Relaxed structures from a DFT study of these cases:
- MoCl5 adsorbed on a full inhibitor layer of (dimethylamino)trimethylsilane (bound by SiMe3(NMe2) + F* → C2H6N* + SiC3H9F; 2.5 per nm²) on amorphous HfO2 with 6.7 F per nm²
- the reaction [C2H6N]* + MoCl5 → Cl* + [C2H6N]MoCl4 at a full inhibitor layer of (dimethylamino)trimethylsilane (bound by SiMe3(NMe2) + F* → C2H6N* + SiC3H9F; 2.5 per nm²) on amorphous HfO2 with 6.7 F per nm²
- the reaction MoCl5 → MoCl4* + Cl* at a full inhibitor layer of (dimethylamino)trimethylsilane (bound by SiMe3(NMe2) + F* → C2H6N* + SiC3H9F; 2.5 per nm²) on amorphous HfO2 with 6.7 F per nm²
- MoCl5 adsorbed on a full inhibitor layer of (dimethylamino)trimethylsilane (bound by SiMe3(NMe2) + F* → C2H6N* + SiC3H9F; 2.5 per nm²), less one molecule per cell, on amorphous HfO2 with 6.7 F per nm²
- the reaction MoCl5 → MoCl4* + Cl* at a full inhibitor layer of (dimethylamino)trimethylsilane (bound by SiMe3(NMe2) + F* → C2H6N* + SiC3H9F; 2.5 per nm²), less one molecule per cell, on amorphous HfO2 with 6.7 F per nm²
- the reaction [C2H6N]* + MoCl5 → Cl* + [C2H6N]MoCl4 at a full inhibitor layer of (dimethylamino)trimethylsilane (bound by SiMe3(NMe2) + F* → C2H6N* + SiC3H9F; 2.5 per nm²), less one molecule per cell, on amorphous HfO2 with 6.7 F per nm²

They can include metastable forms and reference structures, such as a clean host or a free molecule. Learned potentials proposed many of the starting structures, and made any amorphous part.

A slab (C6Cl5F5H24Hf28MoN3O55, net moment 1 μB), relaxed in r2SCAN+rVV10 with the first 49 atoms held:
127
Lattice="11.0452 0 0 -0.3012 10.8186 0 0 0 30" pbc="T T F"
H 3.936 6.808 6
O 4.147 7.473 6.655
H 0.503 1.544 7.021
H 2.618 3.776 7.005
O 1.034 0.885 7.479
O 1.971 3.436 7.627
H 6.892 8.544 7.691
O 1.544 9.102 7.87
O 9.528 8.735 8.066
Hf 3.057 7.979 8.209
H 4.377 10.627 8.22
O 2.018 6.307 8.3
O 4.565 9.685 8.312
O 6.901 8.257 8.61
Hf -0.088 9.996 8.559
O 10.165 4.413 8.75
Hf 2.333 1.742 8.914
O 4.261 1.958 8.916
Hf 1.026 4.792 8.981
H 6.879 6.044 8.958
O 9.872 0.572 9.287
O 6.962 5.309 9.578
O 7.571 2.533 9.751
Hf 8.725 8.243 9.782
O 1.72 0.124 9.932
Hf 5.617 9.168 10.042
O 1.548 3.061 10.13
Hf 8.717 4.309 10.109
O 3.958 7.954 10.117
Hf 5.618 2.347 10.356
O 9.403 6.454 10.389
O 10.53 9.066 10.431
O 5.564 0.263 10.567
Hf 8.797 1.012 10.78
O 7.66 9.826 10.836
O 0.983 5.385 10.872
O 5.046 4.194 10.951
O 6.887 7.56 10.973
O 9.74 2.813 11.216
Hf 6.206 5.764 11.69
O 1.466 8.172 11.661
Hf 0.733 10.249 11.7
Hf -0.152 6.857 11.828
Hf 0.517 3.438 11.92
O 7.726 4.499 11.956
O 4.279 2.079 12.061
O 6.846 1.814 12.203
Hf 3.387 7.977 12.179
O 5.192 9.052 12.168
O 9.949 0.192 12.272
O 0.987 1.492 12.355
O 4.168 6.144 12.353
O 10.287 5.043 12.605
O 2.766 10.194 12.6
Hf 5.173 0.331 12.661
Hf 4.035 3.959 12.82
O 9.391 8.111 12.831
Hf 7.373 8.686 12.751
O 2.047 4.104 13.189
O 6.802 6.847 13.406
O 6.709 10.449 13.503
Hf 7.392 3.191 13.589
O 5.781 4.395 13.64
O 0.411 9.883 13.726
O 0.379 6.862 13.938
Hf 10.743 1.063 13.999
O -0.036 3.142 14.214
O 3.011 8.082 14.252
O 8.819 1.81 14.351
O 3.789 2.712 14.521
O 4.472 0.055 14.582
Hf 10.291 5.134 14.586
Hf 2.225 10.083 14.739
O 8.289 4.756 14.768
Hf 10.133 8.593 14.77
O 6.395 1.893 14.896
O 1.544 1.156 15.037
O 7.844 8.665 14.952
Hf 1.921 3.273 15.119
Hf 7.807 0.256 15.156
Hf 7.478 6.616 15.286
O 3.352 5.147 15.382
Hf 1.964 6.786 15.388
O 9.525 10.508 15.354
O 9.484 6.818 15.651
O 0.86 5.013 15.79
F 5.385 7.052 15.812
Hf 4.666 1.578 15.913
O 0.981 8.602 15.854
F 3.358 0.031 16.678
F 5.312 3.456 16.764
H 5.564 9.211 16.839
F 2.935 2.656 16.874
Hf 4.63 5.416 16.883
N 6.511 0.38 16.956
H 7.91 3.939 16.96
N 6.881 5.741 17.254
H 3.745 8.689 17.307
H 7.596 2.137 17.408
N 2.872 6.779 17.433
Cl 10.827 2.711 17.558
C 5.98 9.901 17.574
C 7.752 4.67 17.746
C 7.279 1.214 17.891
H 8.733 5.067 18.038
C 3.185 8.085 18.012
H 6.921 9.478 17.953
H 1.771 5.065 18.061
H 5.983 7.462 18.146
Cl 0.184 10.479 18.106
H 8.174 0.686 18.254
C 6.793 6.752 18.327
H 2.27 8.635 18.255
C 1.961 6.091 18.373
H 0.997 6.617 18.42
H 7.722 7.333 18.421
H 5.288 9.962 18.424
H 7.31 4.176 18.619
H 6.696 1.495 18.78
F 4.457 4.954 18.757
H 3.767 7.978 18.939
H 6.599 6.269 19.289
Mo 0.474 1.445 19.418
H 2.397 6.072 19.376
Cl 2.211 2.758 19.783
Cl 9.625 2.084 20.443
Cl 0.986 0.115 21.227

A slab (C6Cl5F5H24Hf28MoN3O55, net moment 1 μB), relaxed in r2SCAN+rVV10 with the first 49 atoms held:
127
Lattice="11.0452 0 0 -0.3012 10.8186 0 0 0 30" pbc="T T F"
H 3.936 6.808 6
O 4.147 7.473 6.655
H 0.503 1.544 7.021
H 2.618 3.776 7.005
O 1.034 0.885 7.479
O 1.971 3.436 7.627
H 6.892 8.544 7.691
O 1.544 9.102 7.87
O 9.528 8.735 8.066
Hf 3.057 7.979 8.209
H 4.377 10.627 8.22
O 2.018 6.307 8.3
O 4.565 9.685 8.312
O 6.901 8.257 8.61
Hf -0.088 9.996 8.559
O 10.165 4.413 8.75
Hf 2.333 1.742 8.914
O 4.261 1.958 8.916
Hf 1.026 4.792 8.981
H 6.879 6.044 8.958
O 9.872 0.572 9.287
O 6.962 5.309 9.578
O 7.571 2.533 9.751
Hf 8.725 8.243 9.782
O 1.72 0.124 9.932
Hf 5.617 9.168 10.042
O 1.548 3.061 10.13
Hf 8.717 4.309 10.109
O 3.958 7.954 10.117
Hf 5.618 2.347 10.356
O 9.403 6.454 10.389
O 10.53 9.066 10.431
O 5.564 0.263 10.567
Hf 8.797 1.012 10.78
O 7.66 9.826 10.836
O 0.983 5.385 10.872
O 5.046 4.194 10.951
O 6.887 7.56 10.973
O 9.74 2.813 11.216
Hf 6.206 5.764 11.69
O 1.466 8.172 11.661
Hf 0.733 10.249 11.7
Hf -0.152 6.857 11.828
Hf 0.517 3.438 11.92
O 7.726 4.499 11.956
O 4.279 2.079 12.061
O 6.846 1.814 12.203
Hf 3.387 7.977 12.179
O 5.192 9.052 12.168
O 9.946 0.193 12.273
O 0.985 1.491 12.354
O 4.168 6.144 12.352
O 10.286 5.044 12.605
O 2.766 10.194 12.601
Hf 5.173 0.331 12.661
Hf 4.035 3.959 12.82
O 9.391 8.111 12.831
Hf 7.373 8.686 12.751
O 2.048 4.105 13.188
O 6.803 6.846 13.406
O 6.709 10.449 13.503
Hf 7.392 3.191 13.588
O 5.781 4.396 13.64
O 0.411 9.884 13.726
O 0.379 6.862 13.939
Hf 10.743 1.063 13.999
O -0.037 3.142 14.211
O 3.011 8.083 14.252
O 8.819 1.811 14.353
O 3.79 2.713 14.522
O 4.472 0.055 14.583
Hf 10.29 5.134 14.587
Hf 2.224 10.085 14.74
O 8.289 4.755 14.769
Hf 10.133 8.593 14.771
O 6.395 1.893 14.896
O 1.544 1.156 15.038
O 7.843 8.664 14.953
Hf 1.92 3.272 15.117
Hf 7.808 0.257 15.156
Hf 7.477 6.616 15.286
O 3.351 5.148 15.38
Hf 1.964 6.788 15.387
O 9.524 10.508 15.354
O 9.484 6.817 15.651
O 0.86 5.012 15.789
F 5.384 7.052 15.81
Hf 4.666 1.578 15.913
O 0.981 8.602 15.854
F 3.358 0.034 16.68
F 5.311 3.456 16.764
H 5.572 9.21 16.828
F 2.931 2.661 16.875
Hf 4.628 5.416 16.882
N 6.513 0.379 16.957
H 7.912 3.942 16.962
N 6.879 5.742 17.255
H 3.751 8.687 17.302
H 7.579 2.143 17.429
N 2.872 6.781 17.432
Cl 10.819 2.71 17.542
C 5.987 9.896 17.567
C 7.749 4.671 17.748
C 7.274 1.211 17.901
H 6.93 9.473 17.942
H 8.729 5.07 18.044
C 3.186 8.087 18.008
H 1.766 5.07 18.061
H 5.975 7.461 18.146
Cl 0.173 10.493 18.122
H 2.272 8.642 18.244
H 8.175 0.689 18.256
C 6.785 6.751 18.329
C 1.957 6.096 18.372
H 0.995 6.624 18.417
H 7.713 7.333 18.428
H 5.296 9.95 18.418
H 7.306 4.177 18.62
H 6.689 1.473 18.794
F 4.449 4.949 18.755
H 3.764 7.982 18.937
H 6.588 6.266 19.29
Mo 0.453 1.473 19.422
H 2.393 6.078 19.375
Cl 2.207 2.757 19.782
Cl 9.606 2.156 20.428
Cl 0.91 0.142 21.245

A slab (C6Cl5F5H24Hf28MoN3O55, net moment 1 μB), relaxed in r2SCAN+rVV10 with the first 49 atoms held:
127
Lattice="11.0452 0 0 -0.3012 10.8186 0 0 0 30" pbc="T T F"
H 3.936 6.808 6
O 4.147 7.473 6.655
H 0.503 1.544 7.021
H 2.618 3.776 7.005
O 1.034 0.885 7.479
O 1.971 3.436 7.627
H 6.892 8.544 7.691
O 1.544 9.102 7.87
O 9.528 8.735 8.066
Hf 3.057 7.979 8.209
H 4.377 10.627 8.22
O 2.018 6.307 8.3
O 4.565 9.685 8.312
O 6.901 8.257 8.61
Hf -0.088 9.996 8.559
O 10.165 4.413 8.75
Hf 2.333 1.742 8.914
O 4.261 1.958 8.916
Hf 1.026 4.792 8.981
H 6.879 6.044 8.958
O 9.872 0.572 9.287
O 6.962 5.309 9.578
O 7.571 2.533 9.751
Hf 8.725 8.243 9.782
O 1.72 0.124 9.932
Hf 5.617 9.168 10.042
O 1.548 3.061 10.13
Hf 8.717 4.309 10.109
O 3.958 7.954 10.117
Hf 5.618 2.347 10.356
O 9.403 6.454 10.389
O 10.53 9.066 10.431
O 5.564 0.263 10.567
Hf 8.797 1.012 10.78
O 7.66 9.826 10.836
O 0.983 5.385 10.872
O 5.046 4.194 10.951
O 6.887 7.56 10.973
O 9.74 2.813 11.216
Hf 6.206 5.764 11.69
O 1.466 8.172 11.661
Hf 0.733 10.249 11.7
Hf -0.152 6.857 11.828
Hf 0.517 3.438 11.92
O 7.726 4.499 11.956
O 4.279 2.079 12.061
O 6.846 1.814 12.203
Hf 3.387 7.977 12.179
O 5.192 9.052 12.168
O 9.945 0.193 12.274
O 0.985 1.491 12.354
O 4.168 6.144 12.352
O 10.286 5.044 12.605
O 2.766 10.194 12.6
Hf 5.172 0.331 12.661
Hf 4.035 3.959 12.82
O 9.391 8.111 12.831
Hf 7.373 8.687 12.751
O 2.048 4.104 13.188
O 6.803 6.847 13.406
O 6.708 10.449 13.504
Hf 7.391 3.191 13.588
O 5.781 4.396 13.64
O 0.41 9.884 13.726
O 0.379 6.861 13.938
Hf 10.742 1.063 13.999
O -0.036 3.142 14.211
O 3.011 8.082 14.252
O 8.819 1.812 14.353
O 3.79 2.713 14.522
O 4.472 0.055 14.583
Hf 10.291 5.134 14.586
Hf 2.224 10.084 14.74
O 8.289 4.756 14.768
Hf 10.133 8.594 14.771
O 6.395 1.894 14.898
O 1.545 1.156 15.036
O 7.845 8.664 14.952
Hf 1.92 3.272 15.117
Hf 7.807 0.258 15.157
Hf 7.478 6.616 15.285
O 3.352 5.147 15.381
Hf 1.964 6.788 15.387
O 9.524 10.509 15.355
O 9.485 6.817 15.651
O 0.86 5.012 15.79
F 5.385 7.052 15.811
Hf 4.665 1.577 15.914
O 0.981 8.603 15.854
F 3.356 0.032 16.679
F 5.31 3.456 16.765
H 5.585 9.203 16.827
F 2.932 2.658 16.875
Hf 4.629 5.416 16.882
N 6.513 0.378 16.957
H 7.911 3.94 16.96
N 6.88 5.741 17.254
H 3.754 8.688 17.299
H 7.553 2.153 17.441
N 2.873 6.782 17.431
Cl 10.816 2.711 17.532
C 5.994 9.892 17.566
C 7.753 4.672 17.745
C 7.268 1.211 17.904
H 6.94 9.476 17.942
H 8.734 5.07 18.035
C 3.192 8.087 18.007
H 1.768 5.072 18.061
H 5.978 7.459 18.148
Cl 0.171 10.495 18.131
H 8.182 0.7 18.245
H 2.28 8.643 18.249
C 6.79 6.751 18.328
C 1.959 6.098 18.371
H 0.996 6.625 18.415
H 7.717 7.334 18.422
H 5.302 9.942 18.416
H 7.313 4.179 18.62
H 6.687 1.451 18.805
F 4.451 4.952 18.756
H 3.776 7.979 18.932
H 6.598 6.266 19.29
Mo 0.445 1.482 19.42
H 2.394 6.082 19.375
Cl 2.197 2.768 19.781
Cl 9.591 2.171 20.41
Cl 0.884 0.166 21.257

A slab (C6F5H24Hf28N3O55), relaxed in r2SCAN+rVV10 with the first 49 atoms held:
121
Lattice="11.0452 0 0 -0.3012 10.8186 0 0 0 27.5" pbc="T T F"
H 3.936 6.808 6
O 4.147 7.473 6.655
H 0.503 1.544 7.021
H 2.618 3.776 7.005
O 1.034 0.885 7.479
O 1.971 3.436 7.627
H 6.892 8.544 7.691
O 1.544 9.102 7.869
O 9.528 8.735 8.066
Hf 3.057 7.979 8.209
H 4.377 10.627 8.22
O 2.018 6.307 8.3
O 4.565 9.685 8.312
O 6.901 8.257 8.61
Hf -0.088 9.996 8.559
O 10.165 4.413 8.75
Hf 2.333 1.742 8.914
O 4.261 1.958 8.916
Hf 1.026 4.792 8.981
H 6.879 6.044 8.958
O 9.872 0.572 9.287
O 6.962 5.309 9.578
O 7.571 2.533 9.751
Hf 8.725 8.243 9.782
O 1.72 0.124 9.932
Hf 5.617 9.168 10.042
O 1.548 3.061 10.13
Hf 8.717 4.309 10.109
O 3.958 7.954 10.117
Hf 5.618 2.347 10.356
O 9.403 6.454 10.389
O 10.53 9.066 10.431
O 5.564 0.263 10.567
Hf 8.797 1.012 10.78
O 7.66 9.826 10.836
O 0.983 5.385 10.872
O 5.046 4.194 10.951
O 6.887 7.56 10.973
O 9.74 2.813 11.215
Hf 6.206 5.764 11.69
O 1.466 8.172 11.661
Hf 0.733 10.249 11.7
Hf -0.152 6.857 11.828
Hf 0.517 3.438 11.92
O 7.726 4.499 11.956
O 4.279 2.079 12.061
O 6.846 1.814 12.203
Hf 3.387 7.977 12.179
O 5.192 9.052 12.168
O 9.946 0.191 12.272
O 0.985 1.492 12.355
O 4.169 6.144 12.351
O 10.289 5.04 12.604
O 2.767 10.194 12.601
Hf 5.165 0.328 12.662
Hf 4.04 3.961 12.817
O 9.396 8.11 12.838
Hf 7.377 8.69 12.75
O 2.051 4.106 13.178
O 6.804 6.85 13.403
O 6.705 10.45 13.504
Hf 7.39 3.187 13.589
O 5.783 4.398 13.641
O 0.411 9.888 13.728
O 0.386 6.848 13.941
Hf 10.741 1.061 13.998
O -0.039 3.14 14.221
O 3.009 8.08 14.255
O 8.817 1.809 14.359
O 3.8 2.713 14.52
O 4.47 0.056 14.586
Hf 10.293 5.133 14.587
O 8.293 4.756 14.762
Hf 10.14 8.601 14.783
Hf 2.219 10.082 14.753
O 6.394 1.895 14.908
O 1.534 1.167 15.044
O 7.842 8.67 14.955
Hf 1.931 3.278 15.1
Hf 7.803 0.251 15.16
Hf 7.483 6.62 15.278
O 3.347 5.152 15.367
Hf 1.96 6.781 15.388
O 9.524 10.512 15.36
O 9.488 6.819 15.65
O 0.847 4.983 15.816
F 5.389 7.058 15.81
O 0.981 8.601 15.85
Hf 4.657 1.578 15.918
F 3.347 0.037 16.674
F 5.288 3.456 16.777
F 2.89 2.683 16.873
H 7.877 3.916 16.934
Hf 4.634 5.425 16.874
H 5.565 9.211 16.85
N 6.512 0.38 16.967
N 6.892 5.736 17.235
H 3.719 8.688 17.291
H 7.557 2.149 17.441
N 2.869 6.769 17.426
C 5.962 9.906 17.591
C 7.751 4.654 17.718
C 7.231 1.232 17.927
H 8.744 5.037 17.99
C 3.162 8.083 17.999
H 6.89 9.485 18.001
H 1.856 5.012 18.091
H 6.027 7.468 18.136
H 2.24 8.626 18.23
H 8.113 0.719 18.34
C 6.841 6.758 18.299
C 1.991 6.054 18.38
H 1.002 6.529 18.416
H 7.776 7.335 18.358
H 5.244 9.977 18.417
H 7.312 4.177 18.603
H 6.601 1.524 18.778
F 4.523 5.024 18.762
H 3.746 7.987 18.925
H 6.672 6.285 19.271
H 2.43 6.076 19.38

A slab (C6Cl5F5H24Hf28MoN3O55, net moment 1 μB), relaxed in r2SCAN+rVV10 with the first 49 atoms held:
127
Lattice="11.0452 0 0 -0.3012 10.8186 0 0 0 30" pbc="T T F"
H 3.936 6.808 6
O 4.147 7.473 6.655
H 0.503 1.544 7.021
H 2.618 3.776 7.005
O 1.034 0.885 7.479
O 1.971 3.436 7.627
H 6.892 8.544 7.691
O 1.544 9.102 7.87
O 9.528 8.735 8.066
Hf 3.057 7.979 8.209
H 4.377 10.627 8.22
O 2.018 6.307 8.3
O 4.565 9.685 8.312
O 6.901 8.257 8.61
Hf -0.088 9.996 8.559
O 10.165 4.413 8.75
Hf 2.333 1.742 8.914
O 4.261 1.958 8.916
Hf 1.026 4.792 8.981
H 6.879 6.044 8.958
O 9.872 0.572 9.287
O 6.962 5.309 9.578
O 7.571 2.533 9.751
Hf 8.725 8.243 9.782
O 1.72 0.124 9.932
Hf 5.617 9.168 10.042
O 1.548 3.061 10.13
Hf 8.717 4.309 10.109
O 3.958 7.954 10.117
Hf 5.618 2.347 10.356
O 9.403 6.454 10.389
O 10.53 9.066 10.431
O 5.564 0.263 10.567
Hf 8.797 1.012 10.78
O 7.66 9.826 10.836
O 0.983 5.385 10.872
O 5.046 4.194 10.951
O 6.887 7.56 10.973
O 9.74 2.813 11.216
Hf 6.206 5.764 11.69
O 1.466 8.172 11.661
Hf 0.733 10.249 11.7
Hf -0.152 6.857 11.828
Hf 0.517 3.438 11.92
O 7.726 4.499 11.956
O 4.279 2.079 12.061
O 6.846 1.814 12.203
Hf 3.387 7.977 12.179
O 5.192 9.052 12.168
O 9.943 0.184 12.222
O 0.966 1.465 12.345
O 4.206 6.12 12.383
O 10.273 5.047 12.587
O 2.78 10.17 12.558
Hf 5.172 0.291 12.687
Hf 7.453 8.753 12.676
O 9.363 8.138 12.793
Hf 4.057 3.955 12.894
O 2.089 4.105 13.153
O 6.766 7.03 13.431
Hf 7.43 3.087 13.58
O 0.394 9.859 13.74
O 5.915 4.542 13.799
O 6.706 10.286 13.792
Hf 10.711 0.988 13.966
O 0.352 6.881 13.971
O -0.038 3.12 14.111
O 3.064 8.049 14.219
O 8.825 1.778 14.352
O 4.407 0.104 14.538
O 3.758 2.717 14.515
Hf 10.234 5.12 14.553
Hf 2.209 10.057 14.725
O 6.351 1.944 14.901
O 8.364 4.361 14.91
O 1.495 1.131 15.008
Hf 10.262 8.481 14.963
O 9.221 10.226 15.014
Hf 1.859 3.248 15.129
Hf 7.136 5.947 15.071
O 8.98 6.767 15.07
Hf 7.744 0.448 15.39
Hf 2.041 6.741 15.384
O 3.317 5.053 15.461
O 0.826 5.059 15.684
F 5.293 6.824 15.745
O 1.133 8.583 15.815
Hf 4.555 1.55 15.954
H 5.218 9.196 16.016
H 6.914 9.232 16.565
F 2.984 10.78 16.619
F 5.228 3.374 16.801
C 5.877 9.598 16.787
N 6.114 0.234 16.892
F 2.889 2.569 16.859
Hf 4.53 5.323 17.047
H 7.7 3.64 17.159
N 6.768 5.542 17.235
Cl -0.047 2.964 17.279
Cl 9.676 8.261 17.377
N 2.826 6.746 17.471
H 3.606 8.71 17.476
H 5.659 9.131 17.744
Cl 8.834 0.792 17.769
C 7.586 4.475 17.845
O 0.605 10.663 17.875
H 1.815 4.93 18.03
H 8.582 4.857 18.092
H 5.626 7.138 18.123
H 7.363 7.413 18.113
C 3.018 8.056 18.111
C 6.606 6.632 18.221
C 5.87 0.682 18.276
C 1.886 5.976 18.336
H 0.882 6.414 18.294
H 2.056 8.549 18.276
H 6.051 1.755 18.369
H 4.835 0.463 18.585
Mo 0.07 1.021 18.663
H 7.115 4.112 18.765
F 4.376 4.816 18.891
H 6.539 0.193 18.988
H 3.52 7.943 19.08
H 6.639 6.231 19.235
H 2.24 5.994 19.368
Cl 1.664 2.13 19.898
Cl 10.209 0.151 20.584

A slab (C6Cl5F5H24Hf28MoN3O55, net moment 1 μB), relaxed in r2SCAN+rVV10 with the first 49 atoms held:
127
Lattice="11.0452 0 0 -0.3012 10.8186 0 0 0 30" pbc="T T F"
H 3.936 6.808 6
O 4.147 7.473 6.655
H 0.503 1.544 7.021
H 2.618 3.776 7.005
O 1.034 0.885 7.479
O 1.971 3.436 7.627
H 6.892 8.544 7.691
O 1.544 9.102 7.87
O 9.528 8.735 8.066
Hf 3.057 7.979 8.209
H 4.377 10.627 8.22
O 2.018 6.307 8.3
O 4.565 9.685 8.312
O 6.901 8.257 8.61
Hf -0.088 9.996 8.559
O 10.165 4.413 8.75
Hf 2.333 1.742 8.914
O 4.261 1.958 8.916
Hf 1.026 4.792 8.981
H 6.879 6.044 8.958
O 9.872 0.572 9.287
O 6.962 5.309 9.578
O 7.571 2.533 9.751
Hf 8.725 8.243 9.782
O 1.72 0.124 9.932
Hf 5.617 9.168 10.042
O 1.548 3.061 10.13
Hf 8.717 4.309 10.109
O 3.958 7.954 10.117
Hf 5.618 2.347 10.356
O 9.403 6.454 10.389
O 10.53 9.066 10.431
O 5.564 0.263 10.567
Hf 8.797 1.012 10.78
O 7.66 9.826 10.836
O 0.983 5.385 10.872
O 5.046 4.194 10.951
O 6.887 7.56 10.973
O 9.74 2.813 11.216
Hf 6.206 5.764 11.69
O 1.466 8.172 11.661
Hf 0.733 10.249 11.7
Hf -0.152 6.857 11.828
Hf 0.517 3.438 11.92
O 7.726 4.499 11.956
O 4.279 2.079 12.061
O 6.846 1.814 12.203
Hf 3.387 7.977 12.179
O 5.192 9.052 12.168
O 9.936 0.187 12.271
O 0.98 1.491 12.355
O 4.171 6.149 12.353
O 10.292 5.044 12.6
O 2.759 10.188 12.6
Hf 5.173 0.335 12.666
Hf 4.033 3.964 12.806
O 9.396 8.111 12.832
Hf 7.383 8.699 12.754
O 2.047 4.129 13.194
O 6.831 6.839 13.402
O 6.696 10.449 13.521
Hf 7.38 3.193 13.595
O 5.779 4.414 13.619
O 0.398 9.884 13.729
Hf 10.715 1.049 13.992
O 0.386 6.854 13.952
O -0.056 3.13 14.206
O 3.003 8.088 14.269
O 8.797 1.799 14.364
O 3.778 2.762 14.527
O 4.444 0.094 14.576
Hf 10.309 5.131 14.58
O 8.323 4.732 14.732
Hf 2.214 10.077 14.748
Hf 10.124 8.59 14.786
O 6.357 1.914 14.885
O 7.839 8.643 14.944
O 1.508 1.163 15.036
Hf 1.901 3.233 15.094
Hf 7.782 0.265 15.18
Hf 7.466 6.575 15.251
Hf 1.96 6.801 15.429
O 9.501 10.506 15.357
O 3.444 5.287 15.472
O 9.467 6.797 15.647
O 0.889 4.971 15.791
Hf 4.637 1.603 15.928
F 5.455 7.111 15.897
O 0.963 8.603 15.855
F 3.332 0.046 16.658
F 5.154 3.523 16.768
F 6.786 5.398 16.831
F 2.822 2.658 16.868
N 6.491 0.499 16.972
Hf 4.626 5.536 16.986
H 5.569 9.315 17.029
H 7.369 2.401 17.303
N 2.809 6.789 17.534
H 3.6 8.75 17.502
C 5.981 10.068 17.702
C 7.169 1.473 17.848
H 1.811 4.984 18.11
C 2.923 8.147 18.102
H 1.947 8.638 18.094
H 6.923 9.679 18.115
H 8.117 1.076 18.243
H 0.841 6.455 18.287
C 1.852 6.037 18.389
H 5.288 10.186 18.542
H 6.547 1.73 18.713
H 8.679 5.912 18.722
Cl 5.819 7.236 18.871
H 3.296 8.113 19.127
H 8.175 3.586 19.201
Cl 4.516 4.435 19.347
H 2.154 6.113 19.436
C 8.62 6.034 19.811
H 8.467 7.084 20.041
C 7.872 3.81 20.229
H 9.572 5.703 20.242
N 7.541 5.216 20.333
H 7.032 3.184 20.507
H 8.721 3.585 20.886
Mo 5.839 5.961 20.942
Cl 3.739 6.892 21.519
Cl 6.853 7.602 22.131
Cl 5.604 4.272 22.446

A slab (C4ClF5H18Hf28N2O55), relaxed in r2SCAN+rVV10 with the first 49 atoms held:
113
Lattice="11.0452 0 0 -0.3012 10.8186 0 0 0 30" pbc="T T F"
H 3.936 6.808 6
O 4.147 7.473 6.655
H 0.503 1.544 7.021
H 2.618 3.776 7.005
O 1.034 0.885 7.479
O 1.971 3.436 7.627
H 6.892 8.544 7.691
O 1.544 9.102 7.87
O 9.528 8.735 8.066
Hf 3.057 7.979 8.209
H 4.377 10.627 8.22
O 2.018 6.307 8.3
O 4.565 9.685 8.312
O 6.901 8.257 8.61
Hf -0.088 9.996 8.559
O 10.165 4.413 8.75
Hf 2.333 1.742 8.914
O 4.261 1.958 8.916
Hf 1.026 4.792 8.981
H 6.879 6.044 8.958
O 9.872 0.572 9.287
O 6.962 5.309 9.578
O 7.571 2.533 9.751
Hf 8.725 8.243 9.782
O 1.72 0.124 9.932
Hf 5.617 9.168 10.042
O 1.548 3.061 10.13
Hf 8.717 4.309 10.109
O 3.958 7.954 10.117
Hf 5.618 2.347 10.356
O 9.403 6.454 10.389
O 10.53 9.066 10.431
O 5.564 0.263 10.567
Hf 8.797 1.012 10.78
O 7.66 9.826 10.836
O 0.983 5.385 10.872
O 5.046 4.194 10.951
O 6.887 7.56 10.973
O 9.74 2.813 11.216
Hf 6.206 5.764 11.69
O 1.466 8.172 11.661
Hf 0.733 10.249 11.7
Hf -0.152 6.857 11.828
Hf 0.517 3.438 11.92
O 7.726 4.499 11.956
O 4.279 2.079 12.061
O 6.846 1.814 12.203
Hf 3.387 7.977 12.179
O 5.192 9.052 12.168
O 9.937 0.186 12.273
O 0.979 1.489 12.351
O 4.176 6.148 12.356
O 10.292 5.041 12.599
O 2.765 10.193 12.602
Hf 5.167 0.33 12.667
Hf 7.382 8.706 12.75
Hf 4.04 3.96 12.818
O 9.393 8.115 12.832
O 2.053 4.112 13.18
O 6.825 6.847 13.405
O 6.698 10.452 13.518
Hf 7.385 3.186 13.596
O 5.783 4.412 13.641
O 0.405 9.884 13.726
O 0.381 6.853 13.939
Hf 10.728 1.055 13.993
O -0.043 3.133 14.211
O 3.008 8.081 14.257
O 8.806 1.802 14.361
O 3.793 2.728 14.53
O 4.459 0.068 14.588
Hf 10.301 5.127 14.581
O 8.315 4.737 14.739
Hf 10.13 8.6 14.781
Hf 2.215 10.085 14.754
O 6.371 1.903 14.901
O 7.841 8.659 14.947
O 1.524 1.161 15.033
Hf 1.919 3.261 15.099
Hf 7.796 0.258 15.18
Hf 7.481 6.592 15.247
O 3.373 5.193 15.384
Hf 1.952 6.796 15.393
O 9.516 10.51 15.359
O 9.472 6.808 15.632
O 0.865 4.981 15.803
Hf 4.65 1.583 15.932
F 5.429 7.131 15.909
O 0.973 8.603 15.851
F 3.338 0.043 16.671
F 5.177 3.482 16.816
F 2.831 2.669 16.872
Hf 4.632 5.478 16.866
F 6.788 5.492 16.855
N 6.543 0.468 16.999
H 5.68 9.266 17.101
H 7.428 2.383 17.287
H 3.797 8.682 17.271
N 2.879 6.794 17.425
C 7.245 1.462 17.845
C 6.055 10.048 17.761
C 3.211 8.109 17.984
H 1.821 5.072 18.118
H 8.205 1.07 18.213
H 2.302 8.68 18.193
H 6.998 9.7 18.208
H 0.95 6.604 18.308
C 1.938 6.129 18.358
H 5.337 10.177 18.579
H 6.653 1.732 18.728
H 3.784 8.001 18.912
Cl 4.839 5.236 19.254
H 2.314 6.208 19.381

A molecule (C2Cl4H6MoN, net moment 1 μB), relaxed in r2SCAN+rVV10:
14
C2Cl4H6MoN
C 1.298 1.021 -0.49
N 0.305 0.055 -0.064
C 0.898 -1.267 0.04
H 1.716 0.717 -1.456
H 2.123 1.041 0.231
H 0.871 2.013 -0.578
H 0.179 -2.002 0.393
H 1.745 -1.241 0.733
H 1.268 -1.584 -0.942
Mo -1.608 0.208 0.332
Cl -1.277 -0.555 2.432
Cl -1.526 2.424 -0.078
Cl -2.086 -1.242 -1.335
Cl -3.906 0.413 0.78
